When a freestanding sheet of InSbTe$_2$Se (on the lattice of BiSbTe2Se) is calculated with PBEsol, the calculated direct band gap is 0.871 eV.

Measurements on unstrained ZnO (adamantine, P63mc) find a band gap of 3.3 eV (300 K). We ran WC on rock-salt ZnO (Fm-3m) (+0.5% biaxial strain in the (001) plane) and found that its calculated direct band gap is 2.191 eV.

Measurements on BaTiO3 (Pm-3m) find a band gap of 3.41 eV (thermal gap from high-temperature equilibrium conductivity (above 600 C), conductivity minimum vs PO2). We ran HSE06 on cubic BaTiO$_3$ (Pm-3m) and found that its calculated direct band gap is 3.226 eV.

When Hf3Sn3N8 (P-6) (at 10 GPa) is calculated with r²SCAN, the calculated direct band gap is 1.371 eV.

We ran HSE06 on SnGeSe4 (P-3m1) and found that its calculated direct band gap is 1.038 eV.

When ordered Cs$_{0.5}$K$_{0.5}$Br (R-3m) (at 2 GPa) is calculated with LDA, the calculated direct band gap is 4.269 eV.

When Sc$_2$InB$_2$N$_5$ (R-3m) is calculated with PBE, the calculated direct band gap is 1.141 eV.

When a freestanding sheet of MgZnAsCl is calculated with PBE, the calculated direct band gap is 1.157 eV.